We ran HSE06 on a Pb_{Al} center in alpha-alumina (#167) (energetically preferred configuration in each charge state) (remark: the supercell may bias an open shell's anisotropy; not checked against measurements) and found that its Fermi level above EV at which the stable charge state changes between 0 and -1, for a hydrostatic volume change of -1.5% is 4.416 eV, its Fermi level above EV at which the stable charge state changes between 0 and -1, for a hydrostatic volume change of +1.5% is 4.231 eV, its thermodynamic transition level ε(0/-1) relative to the valence band maximum under -2% biaxial strain in the (001) plane is 4.541 eV, its thermodynamic transition level ε(0/-1) relative to the valence band maximum under +2% biaxial strain in the (001) plane is 3.901 eV, its ε(0/-1) − E_VBM under [100] uniaxial stress at -1% strain is 4.359 eV and its ε(0/-1) − E_VBM under [100] uniaxial stress at +1% strain is 4.247 eV. When an Os_{In} center in ZB indium phosphide (energetically preferred configuration in each charge state) is calculated with HSE06, the Fermi level above EV at which the stable charge state changes between +1 and 0, for a hydrostatic volume change of -1.5% is 1.033 eV, the Fermi level above EV at which the stable charge state changes between +1 and 0, for a hydrostatic volume change of +1.5% is 1.055 eV, the defect level (+1/0) above Ev with -2% biaxial strain in the (001) plane, in the energetically preferred orientation is 0.875 eV, the defect level (+1/0) above Ev with +2% biaxial strain in the (001) plane, in the energetically preferred orientation is 0.869 eV, the thermodynamic transition level (+1/0) relative to the valence band maximum, uniaxial stress along [110] giving -1% strain, energetically preferred orientation is 0.979 eV and the thermodynamic transition level (+1/0) relative to the valence band maximum, uniaxial stress along [110] giving +1% strain, energetically preferred orientation is 0.973 eV. We ran HSE06 on the Si_{Ga}-Si_{Ga} complex in zinc-blende gallium phosphide (energetically preferred configuration in each charge state) (remark: not checked against measurements) and found that its Fermi level above EV at which the stable charge state changes between +1 and 0, for a hydrostatic volume change of -1.5% is 2.016 eV, its Fermi level above EV at which the stable charge state changes between +1 and 0, for a hydrostatic volume change of +1.5% is 2.009 eV, its defect level (+1/0) above Ev with -2% biaxial strain in the (001) plane, in the energetically preferred orientation is 1.939 eV, its thermodynamic transition level (+1/0) relative to the valence band maximum, uniaxial stress along [110] giving -1% strain, energetically preferred orientation is 1.955 eV and its thermodynamic transition level (+1/0) relative to the valence band maximum, uniaxial stress along [110] giving +1% strain, energetically preferred orientation is 2.044 eV. When the Be_{Ga}-S_{O} complex in beta-gallium oxide (energetically preferred configuration in each charge state) is calculated with HSE06 (remark: not checked against measurements), the Fermi level above EV at which the stable charge state changes between +1 and -1, for a hydrostatic volume change of -1.5% is 2.103 eV, the Fermi level above EV at which the stable charge state changes between +1 and -1, for a hydrostatic volume change of +1.5% is 2.084 eV, the thermodynamic transition level ε(+1/-1) relative to the valence band maximum under -2% biaxial strain in the (001) plane is 2.110 eV, the thermodynamic transition level ε(+1/-1) relative to the valence band maximum under +2% biaxial strain in the (001) plane is 1.973 eV, the ε(+1/-1) − E_VBM under [100] uniaxial stress at -1% strain is 2.111 eV and the ε(+1/-1) − E_VBM under [100] uniaxial stress at +1% strain is 2.070 eV. We ran HSE06 on the In_{Hf}-Cu_{i} complex in monoclinic hafnium oxide (#14) (energetically preferred configuration in each charge state) (remark: the supercell may bias an open shell's anisotropy; not checked against measurements) and found that its Fermi level above EV at which the stable charge state changes between +1 and 0, for a hydrostatic volume change of -1.5% is 2.821 eV, its Fermi level above EV at which the stable charge state changes between +1 and 0, for a hydrostatic volume change of +1.5% is 2.834 eV, its thermodynamic transition level ε(+1/0) relative to the valence band maximum under -2% biaxial strain in the (001) plane is 2.796 eV, its thermodynamic transition level ε(+1/0) relative to the valence band maximum under +2% biaxial strain in the (001) plane is 2.850 eV, its ε(+1/0) − E_VBM under [100] uniaxial stress at -1% strain is 2.818 eV and its ε(+1/0) − E_VBM under [100] uniaxial stress at +1% strain is 2.838 eV. We ran HSE06 on the Cl_{O}-Sc_{Zr} complex in monoclinic zirconia (energetically preferred configuration in each charge state) (remark: the supercell may bias an open shell's anisotropy; unreliable, as a carrier is only weakly bound; not checked against measurements) and found that its Fermi level above EV at which the stable charge state changes between 0 and -1, for a hydrostatic volume change of -1.5% is 5.062 eV, its Fermi level above EV at which the stable charge state changes between 0 and -1, for a hydrostatic volume change of +1.5% is 5.011 eV, its thermodynamic transition level ε(0/-1) relative to the valence band maximum under +2% biaxial strain in the (001) plane is 4.959 eV, its ε(0/-1) − E_VBM under [100] uniaxial stress at -1% strain is 5.068 eV and its ε(0/-1) − E_VBM under [100] uniaxial stress at +1% strain is 4.981 eV. We ran HSE06 on the Mg_{Si}-F_{i} complex in 4H-silicon carbide (#186) (energetically preferred configuration in each charge state) (remark: the spin is unsure; not checked against measurements) and found that its Fermi level above EV at which the stable charge state changes between +1 and 0, for a hydrostatic volume change of -1.5% is 0.544 eV, its Fermi level above EV at which the stable charge state changes between +1 and 0, for a hydrostatic volume change of +1.5% is 0.536 eV, its thermodynamic transition level ε(+1/0) relative to the valence band maximum under -2% biaxial strain in the (001) plane is 0.531 eV, its thermodynamic transition level ε(+1/0) relative to the valence band maximum under +2% biaxial strain in the (001) plane is 0.397 eV, its thermodynamic transition level (+1/0) relative to the valence band maximum, uniaxial stress along [100] giving -1% strain, energetically preferred orientation is 0.477 eV and its thermodynamic transition level (+1/0) relative to the valence band maximum, uniaxial stress along [100] giving +1% strain, energetically preferred orientation is 0.477 eV. When a Pb_{Zn} center in wurtzite zinc oxide (#186) (energetically preferred configuration in each charge state) is calculated with HSE06 (remark: not checked against measurements), the Fermi level above EV at which the stable charge state changes between +1 and 0, for a hydrostatic volume change of -1.5% is 1.464 eV, the Fermi level above EV at which the stable charge state changes between +1 and 0, for a hydrostatic volume change of +1.5% is 1.462 eV, the thermodynamic transition level ε(+1/0) relative to the valence band maximum under -2% biaxial strain in the (001) plane is 1.403 eV, the thermodynamic transition level ε(+1/0) relative to the valence band maximum under +2% biaxial strain in the (001) plane is 1.510 eV, the ε(+1/0) − E_VBM under [100] uniaxial stress at -1% strain is 1.439 eV and the ε(+1/0) − E_VBM under [100] uniaxial stress at +1% strain is 1.455 eV. We ran HSE06 on the B_{Ge}-S_{Ge} complex in diamond-cubic germanium (#227) (energetically preferred configuration in each charge state) and found that its Fermi level above EV at which the stable charge state changes between +1 and 0, for a hydrostatic volume change of -1.5% is 0.379 eV, its Fermi level above EV at which the stable charge state changes between +1 and 0, for a hydrostatic volume change of +1.5% is 0.448 eV, its defect level (+1/0) above Ev with -2% biaxial strain in the (001) plane, in the energetically preferred orientation is 0.211 eV, its defect level (+1/0) above Ev with +2% biaxial strain in the (001) plane, in the energetically preferred orientation is 0.235 eV, its thermodynamic transition level (+1/0) relative to the valence band maximum, uniaxial stress along [110] giving -1% strain, energetically preferred orientation is 0.336 eV and its thermodynamic transition level (+1/0) relative to the valence band maximum, uniaxial stress along [110] giving +1% strain, energetically preferred orientation is 0.364 eV. We ran HSE06 on the Be_{Ga}-Mn_{Ga} complex in wurtzite gallium nitride (#186) (energetically preferred configuration in each charge state) (remark: not checked against measurements) and found that its Fermi level above EV at which the stable charge state changes between +1 and 0, for a hydrostatic volume change of -1.5% is 0.972 eV, its Fermi level above EV at which the stable charge state changes between +1 and 0, for a hydrostatic volume change of +1.5% is 0.983 eV, its thermodynamic transition level ε(+1/0) relative to the valence band maximum under +2% biaxial strain in the (001) plane is 0.754 eV, its thermodynamic transition level (+1/0) relative to the valence band maximum, uniaxial stress along [100] giving -1% strain, energetically preferred orientation is 0.924 eV and its thermodynamic transition level (+1/0) relative to the valence band maximum, uniaxial stress along [100] giving +1% strain, energetically preferred orientation is 0.889 eV. We ran HSE06 on the B_{C}-Be_{C} complex in cubic diamond (carbon) (energetically preferred configuration in each charge state) and found that its Fermi level above EV at which the stable charge state changes between 0 and -1, for a hydrostatic volume change of -1.5% is 0.679 eV, its Fermi level above EV at which the stable charge state changes between 0 and -1, for a hydrostatic volume change of +1.5% is 0.700 eV, its defect level (0/-1) above Ev with -2% biaxial strain in the (001) plane, in the energetically preferred orientation is 0.625 eV, its defect level (0/-1) above Ev with +2% biaxial strain in the (001) plane, in the energetically preferred orientation is 0.533 eV, its thermodynamic transition level (0/-1) relative to the valence band maximum, uniaxial stress along [110] giving -1% strain, energetically preferred orientation is 0.621 eV and its thermodynamic transition level (0/-1) relative to the valence band maximum, uniaxial stress along [110] giving +1% strain, energetically preferred orientation is 0.666 eV. We ran HSE06 on the Se_{Si}-H_{i} complex in diamond cubic silicon (energetically preferred configuration in each charge state) and found that its Fermi level above EV at which the stable charge state changes between +1 and 0, for a hydrostatic volume change of -1.5% is 1.096 eV and its Fermi level above EV at which the stable charge state changes between +1 and 0, for a hydrostatic volume change of +1.5% is 1.115 eV. We ran HSE06 on Ag on Ga's site in CuAu-I ordered InGaAs2 (P-4m2) (an ordered alloy, in its lowest form at each charge) (remark: not checked against measurements) and found that its Fermi level above EV at which the stable charge state changes between -1 and -2, for a hydrostatic volume change of -1.5% is 0.496 eV, its Fermi level above EV at which the stable charge state changes between -1 and -2, for a hydrostatic volume change of +1.5% is 0.469 eV, its thermodynamic transition level ε(-1/-2) relative to the valence band maximum under -2% biaxial strain in the (001) plane is 0.314 eV, its ε(-1/-2) − E_VBM at -1% strain, tetragonal cell under uniaxial stress along [100] is 0.406 eV and its ε(-1/-2) − E_VBM at +1% strain, tetragonal cell under uniaxial stress along [100] is 0.482 eV. We ran HSE06 on the Mg_{Hf}-Sc_{Hf} complex in ordered Hf0.5Zr0.5O2 (#7) (ordered alloy, lowest-energy configuration for each charge state) (remark: the pair may not be bound; its two charges lie on unlike sites or axes; not checked against measurements) and found that its Fermi level above EV at which the stable charge state changes between -1 and -3, for a hydrostatic volume change of -1.5% is 1.689 eV, its Fermi level above EV at which the stable charge state changes between -1 and -3, for a hydrostatic volume change of +1.5% is 1.663 eV, its thermodynamic transition level ε(-1/-3) relative to the valence band maximum under -2% biaxial strain in the (001) plane is 1.739 eV, its thermodynamic transition level ε(-1/-3) relative to the valence band maximum under +2% biaxial strain in the (001) plane is 1.615 eV, its ε(-1/-3) − E_VBM under [100] uniaxial stress at -1% strain is 1.687 eV and its ε(-1/-3) − E_VBM under [100] uniaxial stress at +1% strain is 1.660 eV. We ran HSE06 on the N_{O}-Nb_{Sn} complex in rutile tin dioxide (#136) (energetically preferred configuration in each charge state) (remark: the pair may not be bound; the supercell may bias an open shell's anisotropy; its two charges lie on unlike sites or axes; not checked against measurements) and found that its Fermi level above EV at which the stable charge state changes between +1 and 0, for a hydrostatic volume change of -1.5% is 1.378 eV, its Fermi level above EV at which the stable charge state changes between +1 and 0, for a hydrostatic volume change of +1.5% is 1.415 eV, its thermodynamic transition level ε(+1/0) relative to the valence band maximum under -2% biaxial strain in the (001) plane is 1.339 eV, its thermodynamic transition level ε(+1/0) relative to the valence band maximum under +2% biaxial strain in the (001) plane is 1.463 eV, its ε(+1/0) − E_VBM under [100] uniaxial stress at -1% strain is 1.393 eV and its ε(+1/0) − E_VBM under [100] uniaxial stress at +1% strain is 1.405 eV. When the Al_{Mg}-v_{Mg} complex in MgO (magnesium oxide) (#225) (energetically preferred configuration in each charge state) is calculated with HSE06 (remark: the supercell may bias an open shell's anisotropy; not checked against measurements), the Fermi level above EV at which the stable charge state changes between +1 and 0, for a hydrostatic volume change of -1.5% is 0.434 eV, the Fermi level above EV at which the stable charge state changes between +1 and 0, for a hydrostatic volume change of +1.5% is 0.454 eV, the defect level (+1/0) above Ev with -2% biaxial strain in the (001) plane, in the energetically preferred orientation is 0.392 eV, the defect level (+1/0) above Ev with +2% biaxial strain in the (001) plane, in the energetically preferred orientation is 0.462 eV, the thermodynamic transition level (+1/0) relative to the valence band maximum, uniaxial stress along [110] giving -1% strain, energetically preferred orientation is 0.410 eV and the thermodynamic transition level (+1/0) relative to the valence band maximum, uniaxial stress along [110] giving +1% strain, energetically preferred orientation is 0.410 eV.